DFT results

crystal; symmetry; theory; atomic volume [Å^3/atom]
Zn2AuInSn2Te8; P-4; r2SCAN meta-GGA; 34
Mg8CuAg7Sb8; F-43m; r²SCAN+rVV10; 22